Computed values

* monoclinic Ta$_4$SiSb$_2$I$_2$ [C2/m]: r2SCAN+rVV10 crystallographic density D$_x$ 8.81 g/cm³, E$_{hull}$ (compound itself excluded from the hull) 241 meV atom⁻¹, cohesion energy 5.40 eV per atom, DOS(E$_F$) 0.35 per eV per atom
* hexagonal MnRbCl$_3$ [P6$_3$/mmc]: r2SCAN+U crystallographic density D$_x$ 3.01 g/cm³, E$_{hull}$ (compound itself excluded from the hull) -6 meV atom⁻¹ [experiment: MnRbCl3 (hexagonal, P63/mmc): density = 3.11 g/cm³ (single crystal)]